First-principles data

1. gas-phase dissociative ionization e⁻ + Si(NMe2)3(OEt) → Si(NMe2)2(OEt)⁺ + NMe2 + 2 e⁻: PBE0-D3(BJ)//ωB97X-D3(BJ) (remark: not checked against measurements) thermochemical threshold E_th(0 K) 9.36 eV
2. electron-impact ion-pair formation from gas-phase SiF3(OSiH3) giving SiF2(OSiH3)⁺ and F⁻: r²SCAN-D4//ωB97X-D3(BJ) (remark: not checked against measurements) thermochemical threshold E_th(0 K) 11.61 eV
3. electron-attachment-induced OH loss from gas-phase Ti(OH)4 giving Ti(OH)3⁻: r²SCAN-D4//ωB97X-D3(BJ) (remark: not checked against measurements) thermochemical threshold E_th(0 K) 4.54 eV
4. gas-phase dissociative electron attachment e⁻ + SeH(SMe) → Se(SMe)⁻ + H: r²SCAN-D4//ωB97X-D3(BJ) (remark: not checked against measurements) thermochemical threshold E_th(0 K) 0.94 eV
5. Br-loss channel forming WBr5⁻ in DEA to gaseous WBr6: r²SCAN-D4//ωB97X-D3(BJ) (remark: not checked against measurements) thermochemical threshold E_th(0 K) -1.53 eV
6. F-loss channel forming SF⁻ in DEA to gaseous SF2: ωB97M-V//ωB97X-D3(BJ) (remark: not checked against measurements) thermochemical threshold E_th(0 K) 1.65 eV
7. gas-phase dissociative electron attachment e⁻ + MeCH=NH → CH2CHNH⁻ + H, parent molecule: ethanimine: ωB97M-V//ωB97X-D3(BJ) (remark: not checked against measurements) thermochemical threshold E_th(0 K) 2.73 eV
8. gas-phase ion-pair formation e⁻ + AsH2(OSiMe3) → AsH(OSiMe3)⁺ + H⁻ + e⁻: B2GP-PLYP-D3(BJ)//ωB97X-D3(BJ) (remark: not checked against measurements) thermochemical threshold E_th(0 K) 9.92 eV